Relaxed structures from a DFT study of the reaction Pt(MeCp)Me3 → Pt(MeCp)Me2* + Me* (dissociative adsorption) on bare W(110)

They can include metastable forms and reference structures, such as a clean host or a free molecule. Learned potentials proposed many of the starting structures, and made any amorphous part.

A slab (C9H16PtW64), relaxed in r2SCAN+rVV10 with the first 32 atoms held:
90
Lattice="10.9511 0 0 -3.6504 10.3248 0 0 0 27.5" pbc="T T F"
W 0.913 1.291 6
W 3.65 1.291 6
W 6.388 1.291 6
W 9.126 1.291 6
W 0 3.872 6
W 2.738 3.872 6
W 5.475 3.872 6
W 8.213 3.872 6
W -0.913 6.453 6
W 1.825 6.453 6
W 4.563 6.453 6
W 7.301 6.453 6
W -1.825 9.034 6
W 0.913 9.034 6
W 3.65 9.034 6
W 6.388 9.034 6
W 0 0 8.235
W 2.738 0 8.235
W 5.476 0 8.235
W 8.213 0 8.235
W -0.913 2.581 8.235
W 1.825 2.581 8.235
W 4.563 2.581 8.235
W 7.301 2.581 8.235
W -1.825 5.162 8.235
W 0.913 5.162 8.235
W 3.65 5.162 8.235
W 6.388 5.162 8.235
W -2.738 7.744 8.235
W 0 7.744 8.235
W 2.738 7.744 8.235
W 5.475 7.744 8.235
W 0.908 1.277 10.453
W 3.63 1.29 10.481
W 6.373 1.301 10.488
W 9.118 1.296 10.463
W 0.015 3.862 10.47
W 2.758 3.87 10.472
W 5.478 3.874 10.526
W 8.2 3.885 10.477
W 1.837 6.447 10.474
W -0.908 6.454 10.464
W 4.594 6.453 10.472
W 7.307 6.459 10.474
W -1.82 9.028 10.485
W 0.917 9.034 10.477
W 3.655 9.032 10.465
W 6.391 9.038 10.477
W 10.03 2.587 12.614
W -1.792 5.181 12.604
W 0.885 5.187 12.637
W -2.723 7.749 12.622
W 0.02 7.741 12.642
W 2.757 7.731 12.622
W 5.473 7.738 12.615
W -0.907 10.295 12.634
W 1.837 10.305 12.631
W 4.565 10.308 12.621
W 7.296 10.318 12.609
W 7.369 2.549 12.679
W 1.798 2.559 12.717
W 3.629 5.169 12.722
W 4.556 2.511 12.799
W 6.418 5.162 12.82
C 2.082 4.233 14.462
H 5.982 6.036 14.523
C 3.055 2.095 14.622
C 1.747 2.801 14.783
C 3.548 4.451 14.76
H 1.35 4.957 14.876
Pt 6.379 2.997 14.969
C 4.129 3.09 15.049
H 3.117 1.103 15.076
C 6.473 5.163 15.139
H 5.444 0.462 15.337
H 8.877 3.84 15.496
H 3.793 5.243 15.467
H 7.445 5.531 15.459
H 7.21 0.491 15.555
C 6.289 1.05 15.722
H 0.601 1.399 15.924
H 8.758 2.1 15.858
C 0.853 2.463 15.933
H -0.078 3.03 15.876
C 8.237 3.056 15.91
H 5.788 5.214 15.994
H 4.359 2.908 16.114
H 6.15 1.159 16.805
H 1.334 2.698 16.891
H 8.03 3.289 16.961

A slab (C9H16PtW64), relaxed in r2SCAN+rVV10 with the first 32 atoms held:
90
Lattice="10.9511 0 0 -3.6504 10.3248 0 0 0 27.5" pbc="T T F"
W 0.913 1.291 6
W 3.65 1.291 6
W 6.388 1.291 6
W 9.126 1.291 6
W 0 3.872 6
W 2.738 3.872 6
W 5.476 3.872 6
W 8.213 3.872 6
W -0.913 6.453 6
W 1.825 6.453 6
W 4.563 6.453 6
W 7.301 6.453 6
W -1.825 9.034 6
W 0.913 9.034 6
W 3.65 9.034 6
W 6.388 9.034 6
W 0 0 8.235
W 2.738 0 8.235
W 5.476 0 8.235
W 8.213 0 8.235
W -0.913 2.581 8.235
W 1.825 2.581 8.235
W 4.563 2.581 8.235
W 7.301 2.581 8.235
W -1.825 5.162 8.235
W 0.913 5.162 8.235
W 3.65 5.162 8.235
W 6.388 5.162 8.235
W -2.738 7.744 8.235
W 0 7.744 8.235
W 2.738 7.744 8.235
W 5.476 7.744 8.235
W 0.919 1.285 10.48
W 3.65 1.291 10.479
W 6.383 1.294 10.479
W 9.126 1.29 10.471
W -0.001 3.872 10.472
W 2.743 3.869 10.479
W 5.474 3.872 10.48
W 8.214 3.871 10.479
W -0.912 6.452 10.479
W 1.826 6.453 10.471
W 4.562 6.453 10.479
W 7.301 6.453 10.483
W -1.826 9.035 10.481
W 0.907 9.039 10.48
W 3.652 9.033 10.471
W 6.388 9.035 10.478
W 8.216 0.002 12.638
W -0.91 2.58 12.644
W 1.808 2.595 12.613
W 7.319 2.588 12.627
W -1.824 5.16 12.645
W 0.914 5.161 12.645
W 3.651 5.178 12.632
W 6.393 5.172 12.643
W 0 7.722 12.626
W 2.735 7.741 12.64
W 5.471 7.746 12.646
W 8.206 7.734 12.642
W 1.845 10.313 12.614
W 7.287 10.319 12.632
W 2.734 0 12.701
W 4.563 2.587 12.691
H 5.199 2.182 14.739
H -0.267 9.749 14.717
H 2.27 0.876 14.994
H 3.486 2.761 15.106
C 2.84 0.061 15.463
C 4.451 2.461 15.527
H 2.968 9.46 15.572
H 7.594 1.737 15.658
H -1.516 9.731 15.978
H 4.874 3.313 16.065
C 2.559 9.792 16.517
Pt 4.299 0.793 16.72
C 7.582 1.661 16.749
H 2.09 2.287 16.854
H 8.587 1.355 17.054
H 1.124 8.163 17.051
C 6.579 0.662 17.21
H 7.389 2.65 17.166
C 1.599 9.096 17.315
C 2.718 1.801 17.6
H 2.114 1.087 18.162
H 3.119 2.558 18.275
C 5.831 0.708 18.421
C 1.363 9.852 18.49
H 5.897 1.482 19.171
H 0.693 9.588 19.294

A slab (C9H16PtW64), relaxed in r2SCAN+rVV10 with the first 32 atoms held:
90
Lattice="10.9511 0 0 -3.6504 10.3248 0 0 0 27.5" pbc="T T F"
W 0.913 1.291 6
W 3.65 1.291 6
W 6.388 1.291 6
W 9.126 1.291 6
W 0 3.872 6
W 2.738 3.872 6
W 5.475 3.872 6
W 8.213 3.872 6
W -0.913 6.453 6
W 1.825 6.453 6
W 4.563 6.453 6
W 7.301 6.453 6
W -1.825 9.034 6
W 0.913 9.034 6
W 3.65 9.034 6
W 6.388 9.034 6
W 0 0 8.235
W 2.738 0 8.235
W 5.476 0 8.235
W 8.213 0 8.235
W -0.913 2.581 8.235
W 1.825 2.581 8.235
W 4.563 2.581 8.235
W 7.301 2.581 8.235
W -1.825 5.162 8.235
W 0.913 5.162 8.235
W 3.65 5.162 8.235
W 6.388 5.162 8.235
W -2.738 7.744 8.235
W 0 7.744 8.235
W 2.738 7.744 8.235
W 5.475 7.744 8.235
W -1.836 9.017 10.448
W 0.922 1.284 10.485
W 3.649 1.283 10.507
W 6.378 1.293 10.497
W 9.107 1.304 10.486
W 0.021 3.856 10.485
W 2.751 3.863 10.485
W 5.5 3.88 10.471
W 8.221 3.888 10.471
W -0.909 6.447 10.478
W 1.821 6.449 10.471
W 4.569 6.46 10.467
W 7.309 6.457 10.465
W 0.892 9.036 10.478
W 3.627 9.043 10.471
W 6.383 9.034 10.466
W -0.898 2.545 12.631
W 9.118 5.147 12.618
W 0.927 5.152 12.626
W 3.642 5.22 12.638
W -0.003 7.732 12.621
W 2.727 7.747 12.613
W 8.2 7.723 12.622
W 5.457 7.761 12.628
W 4.557 10.281 12.625
W 7.286 10.281 12.608
W 4.615 2.698 12.662
W 6.403 5.167 12.661
W -0.95 10.254 12.663
W 5.465 0.057 12.766
W 1.863 2.565 12.775
W 7.329 2.584 12.793
C 7.08 0.784 14.443
C 4.867 4.489 14.351
H 1.366 3.081 14.636
H 7.888 0.015 14.681
Pt 3.56 1.144 14.684
H 5.853 4.889 14.726
H 9.672 1.992 14.787
H 4.826 3.45 14.751
H 4.101 5.051 14.926
C 7.476 2.155 14.98
C 5.761 0.391 15.152
C 1.936 2.313 15.285
C 8.896 2.362 15.494
H 2.033 9.677 15.47
H 1.15 1.713 15.739
H 9.084 3.415 15.703
C 6.498 2.436 16.022
H 2.371 2.989 16.03
H -1.651 9.737 16.024
C 5.597 1.432 16.185
C -0.702 10.207 16.284
H 9.082 1.779 16.409
H 0.049 9.433 16.45
H 6.566 3.309 16.661
H 4.91 1.356 17.015
H 2.814 0.472 17.194

A slab (C9H16PtW64), relaxed in r2SCAN+rVV10 with the first 32 atoms held:
90
Lattice="10.9511 0 0 -3.6504 10.3248 0 0 0 27.5" pbc="T T F"
W 0.913 1.291 6
W 3.65 1.291 6
W 6.388 1.291 6
W 9.126 1.291 6
W 0 3.872 6
W 2.738 3.872 6
W 5.475 3.872 6
W 8.213 3.872 6
W -0.913 6.453 6
W 1.825 6.453 6
W 4.563 6.453 6
W 7.301 6.453 6
W -1.825 9.034 6
W 0.913 9.034 6
W 3.65 9.034 6
W 6.388 9.034 6
W 0 0 8.235
W 2.738 0 8.235
W 5.476 0 8.235
W 8.213 0 8.235
W -0.913 2.581 8.235
W 1.825 2.581 8.235
W 4.563 2.581 8.235
W 7.301 2.581 8.235
W -1.825 5.162 8.235
W 0.913 5.162 8.235
W 3.65 5.162 8.235
W 6.388 5.162 8.235
W -2.738 7.744 8.235
W 0 7.744 8.235
W 2.738 7.744 8.235
W 5.475 7.744 8.235
W 4.581 6.467 10.45
W 0.9 1.285 10.467
W 3.637 1.281 10.454
W 6.374 1.301 10.496
W 9.12 1.292 10.48
W 0.015 3.867 10.475
W 2.737 3.852 10.484
W 5.468 3.88 10.492
W 8.219 3.868 10.486
W -0.902 6.443 10.485
W 1.832 6.441 10.482
W 7.312 6.447 10.475
W -1.824 9.023 10.479
W 0.917 9.031 10.474
W 3.649 9.032 10.464
W 6.39 9.033 10.484
W 9.118 5.156 12.627
W -2.723 7.726 12.649
W 0.024 7.731 12.639
W 2.752 7.779 12.63
W 5.499 7.784 12.604
W -3.59 10.295 12.631
W -0.894 10.292 12.617
W 1.807 10.315 12.637
W 8.226 0.002 12.671
W -0.892 2.54 12.653
W 1.829 2.549 12.673
W 7.298 2.581 12.664
W 0.913 5.14 12.709
W 6.404 5.151 12.664
W 3.673 5.259 12.659
W 4.546 2.522 12.806
C 8.578 1.684 14.31
C 3.002 2.94 14.649
C 2.438 4.36 14.646
C 4.797 4.497 14.561
H 9.534 2.117 14.729
H 7.785 2.417 14.745
H 0.371 5.306 14.713
H 8.456 0.717 14.848
C 4.498 3.043 14.835
C 3.574 5.279 14.793
H 5.761 4.896 14.931
H 2.511 2.191 15.27
C 1.153 4.736 15.327
H 3.529 6.164 15.416
H 4.892 2.489 15.723
H 0.613 3.861 15.683
H 1.336 5.439 16.144
Pt 6.752 2.921 16.315
H 9.141 3.726 16.739
H 8.96 2.027 17.284
C 8.499 3.019 17.279
H 4.805 4.143 17.49
C 5.832 3.925 17.794
H 6.366 4.857 17.988
H 8.379 3.363 18.307
H 5.829 3.309 18.695

A slab (C9H16PtW64), relaxed in r2SCAN+rVV10 with the first 32 atoms held:
90
Lattice="10.9511 0 0 -3.6504 10.3248 0 0 0 27.5" pbc="T T F"
W 0.913 1.291 6
W 3.65 1.291 6
W 6.388 1.291 6
W 9.126 1.291 6
W 0 3.872 6
W 2.738 3.872 6
W 5.476 3.872 6
W 8.213 3.872 6
W -0.913 6.453 6
W 1.825 6.453 6
W 4.563 6.453 6
W 7.301 6.453 6
W -1.825 9.034 6
W 0.913 9.034 6
W 3.65 9.034 6
W 6.388 9.034 6
W 0 0 8.235
W 2.738 0 8.235
W 5.476 0 8.235
W 8.213 0 8.235
W -0.913 2.581 8.235
W 1.825 2.581 8.235
W 4.563 2.581 8.235
W 7.301 2.581 8.235
W -1.825 5.162 8.235
W 0.913 5.162 8.235
W 3.65 5.162 8.235
W 6.388 5.162 8.235
W -2.738 7.744 8.235
W 0 7.744 8.235
W 2.738 7.744 8.235
W 5.476 7.744 8.235
W 0.912 1.291 10.479
W 3.65 1.292 10.481
W 6.383 1.294 10.478
W 9.127 1.29 10.47
W 0 3.871 10.472
W 2.742 3.868 10.479
W 5.475 3.872 10.48
W 8.208 3.876 10.479
W 4.569 6.449 10.48
W -0.911 6.453 10.479
W 1.824 6.454 10.472
W 7.299 6.453 10.481
W -1.825 9.034 10.483
W 0.913 9.034 10.479
W 3.651 9.034 10.471
W 6.387 9.034 10.478
W 10.947 0.003 12.645
W -0.912 2.584 12.64
W 1.811 2.576 12.633
W 7.319 2.567 12.614
W -1.804 5.169 12.626
W 0.914 5.161 12.645
W 3.631 5.175 12.614
W 0.002 7.743 12.645
W 2.739 7.742 12.643
W -2.732 7.754 12.642
W 5.476 7.759 12.632
W -0.92 10.317 12.644
W 1.824 10.306 12.627
W 4.562 10.321 12.639
W 4.558 2.58 12.689
W 6.387 5.166 12.7
H 7.152 4.753 14.715
H 5.155 2.121 14.751
H 5.416 5.321 15.014
H 4.046 3.546 15.126
C 4.65 2.734 15.544
C 6.379 5.052 15.471
H 8.502 1.778 15.567
H 6.348 0.01 15.685
H 6.769 5.933 15.984
H 3.991 2.053 16.087
C 8.062 2.061 16.514
Pt 6.183 3.431 16.726
C 6.442 0.046 16.774
H 4.043 5.022 16.872
H 9.134 3.954 17.026
H 3.422 9.525 17.062
C 7.061 1.324 17.221
H 1.806 10.223 17.215
C 8.411 3.2 17.302
C 4.709 4.584 17.615
H 5.184 5.385 18.183
H 4.126 3.952 18.285
C 6.783 2.023 18.43
C 7.63 3.184 18.484
H 6.08 1.711 19.188
H 7.668 3.908 19.283

A slab (C9H16PtW64), relaxed in r2SCAN+rVV10 with the first 32 atoms held:
90
Lattice="10.9511 0 0 -3.6504 10.3248 0 0 0 27.5" pbc="T T F"
W 0.913 1.291 6
W 3.65 1.291 6
W 6.388 1.291 6
W 9.126 1.291 6
W 0 3.872 6
W 2.738 3.872 6
W 5.475 3.872 6
W 8.213 3.872 6
W -0.913 6.453 6
W 1.825 6.453 6
W 4.563 6.453 6
W 7.301 6.453 6
W -1.825 9.034 6
W 0.913 9.034 6
W 3.65 9.034 6
W 6.388 9.034 6
W 0 0 8.235
W 2.738 0 8.235
W 5.476 0 8.235
W 8.213 0 8.235
W -0.913 2.581 8.235
W 1.825 2.581 8.235
W 4.563 2.581 8.235
W 7.301 2.581 8.235
W -1.825 5.162 8.235
W 0.913 5.162 8.235
W 3.65 5.162 8.235
W 6.388 5.162 8.235
W -2.738 7.744 8.235
W 0 7.744 8.235
W 2.738 7.744 8.235
W 5.475 7.744 8.235
W 7.311 6.471 10.448
W 0.905 1.275 10.471
W 3.627 1.282 10.471
W 6.375 1.3 10.485
W 9.105 1.306 10.485
W 0.019 3.858 10.486
W 2.748 3.869 10.497
W 5.477 3.879 10.507
W 8.204 3.878 10.485
W 1.848 6.444 10.471
W -0.908 6.453 10.466
W 4.583 6.451 10.478
W -1.833 9.03 10.465
W 0.907 9.027 10.467
W 3.655 9.039 10.471
W 6.385 9.04 10.478
W 0.009 0.015 12.618
W 8.199 0.011 12.626
W 10.024 2.617 12.631
W -1.81 5.207 12.608
W 0.918 5.207 12.625
W 0.018 7.727 12.628
W 2.749 7.74 12.612
W -2.724 7.764 12.622
W 5.478 7.755 12.621
W 1.834 10.267 12.638
W 4.512 2.465 12.662
W 6.426 5.234 12.662
W -0.927 10.32 12.661
W 1.797 2.578 12.793
W 7.263 2.599 12.775
W 3.661 5.106 12.767
C 4.259 0.673 14.351
C 2.047 4.378 14.442
H 7.764 2.086 14.635
H 3.273 0.273 14.726
Pt 5.566 4.019 14.683
H 1.239 5.147 14.681
H 4.3 1.712 14.752
H -0.544 3.168 14.788
H 5.026 0.11 14.925
C 1.652 3.007 14.981
C 3.367 4.772 15.152
C 7.189 2.85 15.285
C 0.232 2.8 15.495
H 3.443 5.81 15.468
H 0.046 1.746 15.705
H 7.973 3.45 15.742
H 6.755 2.17 16.027
C 2.63 2.727 16.022
H 7.122 5.756 16.021
C 3.53 3.732 16.185
C 6.179 5.278 16.286
H 0.046 3.383 16.409
H 5.423 6.047 16.457
H 2.564 1.854 16.661
H 4.218 3.809 17.015
H 6.322 4.688 17.194

A slab (C9H16PtW64), relaxed in r2SCAN+rVV10 with the first 32 atoms held:
90
Lattice="10.9511 0 0 -3.6504 10.3248 0 0 0 27.5" pbc="T T F"
W 0.913 1.291 6
W 3.65 1.291 6
W 6.388 1.291 6
W 9.126 1.291 6
W 0 3.872 6
W 2.738 3.872 6
W 5.475 3.872 6
W 8.213 3.872 6
W -0.913 6.453 6
W 1.825 6.453 6
W 4.563 6.453 6
W 7.301 6.453 6
W -1.825 9.034 6
W 0.913 9.034 6
W 3.65 9.034 6
W 6.388 9.034 6
W 0 0 8.235
W 2.738 0 8.235
W 5.476 0 8.235
W 8.213 0 8.235
W -0.913 2.581 8.235
W 1.825 2.581 8.235
W 4.563 2.581 8.235
W 7.301 2.581 8.235
W -1.825 5.162 8.235
W 0.913 5.162 8.235
W 3.65 5.162 8.235
W 6.388 5.162 8.235
W -2.738 7.744 8.235
W 0 7.744 8.235
W 2.738 7.744 8.235
W 5.475 7.744 8.235
W -1.836 9.017 10.448
W 0.922 1.284 10.485
W 3.649 1.283 10.507
W 6.378 1.293 10.497
W 9.106 1.305 10.486
W 0.021 3.857 10.485
W 2.751 3.863 10.485
W 5.499 3.88 10.471
W 8.221 3.888 10.471
W -0.909 6.447 10.478
W 1.821 6.448 10.471
W 4.569 6.46 10.467
W 7.309 6.457 10.465
W 0.892 9.036 10.478
W 3.627 9.043 10.471
W 6.383 9.035 10.466
W -0.897 2.546 12.63
W 9.117 5.147 12.618
W 0.927 5.152 12.626
W 3.642 5.22 12.638
W -0.003 7.732 12.621
W 2.727 7.747 12.612
W 8.2 7.723 12.622
W 5.457 7.761 12.628
W 4.557 10.28 12.625
W 7.285 10.281 12.608
W 4.615 2.697 12.663
W 6.403 5.167 12.661
W -0.951 10.254 12.663
W 5.465 0.058 12.766
W 1.863 2.565 12.774
W 7.33 2.584 12.795
C 7.079 0.781 14.444
C 4.867 4.491 14.352
H 1.364 3.081 14.635
H 7.886 0.011 14.68
Pt 3.557 1.146 14.683
H 5.853 4.892 14.726
H 9.67 1.956 14.788
H 4.828 3.452 14.754
H 4.101 5.053 14.925
C 7.48 2.15 14.981
C 5.759 0.394 15.154
C 1.935 2.316 15.285
C 8.903 2.341 15.496
H 2.029 9.681 15.472
H 1.15 1.715 15.74
H 9.104 3.392 15.704
C 6.502 2.438 16.02
H 2.369 2.994 16.029
H -1.644 9.733 16.024
C 5.599 1.437 16.185
C -0.703 10.214 16.289
H 9.08 1.756 16.411
H 0.056 9.449 16.463
H 6.571 3.312 16.657
H 4.908 1.365 17.012
H 2.801 0.482 17.195

A slab (C9H16PtW64), relaxed in r2SCAN+rVV10 with the first 32 atoms held:
90
Lattice="10.9511 0 0 -3.6504 10.3248 0 0 0 27.5" pbc="T T F"
W 0.913 1.291 6
W 3.65 1.291 6
W 6.388 1.291 6
W 9.126 1.291 6
W 0 3.872 6
W 2.738 3.872 6
W 5.476 3.872 6
W 8.213 3.872 6
W -0.913 6.453 6
W 1.825 6.453 6
W 4.563 6.453 6
W 7.301 6.453 6
W -1.825 9.034 6
W 0.913 9.034 6
W 3.65 9.034 6
W 6.388 9.034 6
W 0 0 8.235
W 2.738 0 8.235
W 5.476 0 8.235
W 8.213 0 8.235
W -0.913 2.581 8.235
W 1.825 2.581 8.235
W 4.563 2.581 8.235
W 7.301 2.581 8.235
W -1.825 5.162 8.235
W 0.913 5.162 8.235
W 3.65 5.162 8.235
W 6.388 5.162 8.235
W -2.738 7.744 8.235
W 0 7.744 8.235
W 2.738 7.744 8.235
W 5.476 7.744 8.235
W 9.113 1.275 10.445
W 0.904 1.3 10.478
W 3.632 1.304 10.485
W 6.38 1.291 10.478
W 0.002 3.867 10.508
W 2.729 3.88 10.473
W 5.481 3.868 10.481
W 8.226 3.854 10.47
W -0.912 6.446 10.492
W 7.318 6.436 10.488
W 1.825 6.483 10.459
W 4.571 6.454 10.467
W -1.805 9.018 10.491
W 0.927 9.042 10.452
W 3.649 9.028 10.478
W 6.397 9.025 10.47
W 2.706 0.017 12.596
W 5.491 0.011 12.65
W 7.299 2.541 12.65
W 4.541 2.609 12.638
W 1.019 5.231 12.622
W 3.683 5.188 12.622
W 6.396 5.152 12.625
W 2.761 7.774 12.632
W 4.602 10.278 12.617
W 7.294 10.285 12.615
W 9.971 2.502 12.661
W 5.493 7.725 12.654
W 8.197 7.711 12.66
W 1.812 2.614 12.795
W -1.792 5.146 12.757
W 0.042 7.751 12.759
C 5.759 1.745 14.364
C -1.545 6.853 14.465
H 2.516 2.273 14.606
Pt -0.031 3.737 14.638
H 5.723 0.683 14.739
H 6.752 2.122 14.737
H -2.495 7.402 14.747
C -0.309 7.588 14.915
H 5.016 2.292 14.976
C -1.476 5.489 15.169
H -0.424 8.638 15.193
C 1.625 2.615 15.267
H 8.536 5.075 15.526
H 1.312 1.695 15.758
H 9.819 1.619 15.933
C 0.371 6.761 15.883
H 2.468 7.078 15.877
H 2.153 3.27 15.967
C -0.338 5.6 16.099
C 9.915 2.669 16.211
H 8.922 3.095 16.366
C 1.619 7.173 16.568
H 1.579 8.224 16.868
H -0.187 4.965 16.961
H -0.456 2.743 17.133
H 1.824 6.557 17.443
